Simulation summary

GLLB-SC predicts that a sheet of CaH2O2 [P-3m1] (2 layers) has a hole mass (harmonic mean over directions) of 1.734 m_e.
DFT-r2SCAN predicts that ordered Zn0.75Cd0.25O [P-43m] has a hole mass (harmonic mean over directions) of 0.401 m_e, a shear modulus (Hill average) of 31.51 GPa, a Young's modulus (Hill average) of 87.83 GPa, a highest zone-centre vibration of the computed cell of 526.0 cm⁻¹, an energy of mixing from ZnO and CdO in the F-43m structure of 23.44 meV/atom and a Poisson's ratio (Hill average) of 0.394.
DFT-PBE predicts that MgCd2SeTe2 [P3m1] has a hole mass (harmonic mean over directions) of 0.221 m_e, a shear modulus (Hill average) of 13.96 GPa, a Young's modulus (Hill average) of 37.25 GPa, an elastic constant C11 of 60.36 GPa and an elastic constant C12 of 28.36 GPa.
DFT (LDA) gives a 2D sheet of 3R-MoSe2 [R3m] (3 ML) a hole mass (harmonic mean over directions) of 0.943 m_e.
DFT-r2SCAN predicts that InScO3 [R32] has a hole mass (harmonic mean over directions) of 1.439 m_e.
DFT-PBE predicts that Zr4Ca4S11O [P1] has a hole mass (harmonic mean over directions) of 0.682 m_e and an energy of mixing from CaZrO3 and CaZrS3 in the Pnma structure of 34.03 meV/atom.
rVV10 gives Hf3S5Se [Cm] a hole mass (harmonic mean over directions) of 0.552 m_e.
DFT (LDA) gives GaIn5Se6 [Cm] (remark: doubtful: the gap is so narrow that the bands may be inverted) a hole mass (harmonic mean over directions) of 0.086 m_e.